formula  method  remark  thermochemical reaction threshold ΔE(0 K) [eV]
gas-phase dissociative electron attachment e⁻ + LaCl3(NHMe2) → LaCl3⁻ + HNMe2  ωB97M-V//ωB97X-D3(BJ)  not checked against measurements  0.08